Q: What does DFT-r2SCAN give for AlGa₂PAs₂ (I-4m2) ((001) plane strained biaxially by -0.8%)?
A: The lowest zone-center optical phonon frequency (negative if imaginary) is 83.00 cm-1, the κl,avg (300 K) is 46.58 W/m-K, the in-plane (⊥ c) lattice thermal conductivity at 300 K is 51.54 W/m-K and the average κL at 300 K (isotopically pure) is 47.85 W/m-K.

Q: What does HSE03 give for AgY₂Ge (Amm2)?
A: The lowest zone-center optical phonon frequency (negative if imaginary) is 87.69 cm-1.

Task: estimate the PET-OMat-S (machine-learned potential) result for Rh₂B (Pnnm).
Answer: lowest zone-center optical phonon frequency (negative if imaginary) 88.72 cm-1

Q: What does DFT-PBEsol give for CrB-type tungsten monoboride?
A: The lowest zone-center optical phonon frequency (negative if imaginary) is 157.1 cm-1.

Task: estimate the MACE-MPA-0 (machine-learned potential) result for Ag₂Y₃La (P4/mmm).
Answer: lowest zone-center optical phonon frequency (negative if imaginary) 47.17 cm-1

Task: estimate the DFT-PBEsol result for Ba2Mg2SeS3 (Pmm2) (+1% uniaxial strain along [001]).
Answer: lowest zone-center optical phonon frequency (negative if imaginary) 47.47 cm-1, ε∞ (isotropic average) 5.375 and mean long-wavelength refractive index 2.318

Task: estimate the DFT-PBEsol result for GaAlB2P4 (Pm) (-2.4% biaxial strain in the (100) plane, other dimensions held).
Answer: lowest zone-center optical phonon frequency (negative if imaginary) 54.35 cm-1

Task: estimate the DFT-r2SCAN result for Pt₂YLa (Amm2).
Answer: lowest zone-center optical phonon frequency (negative if imaginary) 65.85 cm-1

Task: estimate the DFT-PBEsol result for tetragonal AgCsCl₂.
Answer: lowest zone-center optical phonon frequency (negative if imaginary) 30.56 cm-1

Task: estimate the DFT-PBEsol result for AlMn₅ (P4/mmm).
Answer: lowest zone-center optical phonon frequency (negative if imaginary) 146.6 cm-1

Q: What does PET-OMat-S (machine-learned potential) give for CdSr₂AsSb (Cmc2₁)?
A: The lowest zone-center optical phonon frequency (negative if imaginary) is 49.61 cm-1.

Q: What does DFT-r2SCAN give for Rb2SrMgBi2 (P-4m2) (on the lattice of Cs2SrMgBi2)?
A: The lowest zone-center optical phonon frequency (negative if imaginary) is 41.17 cm-1.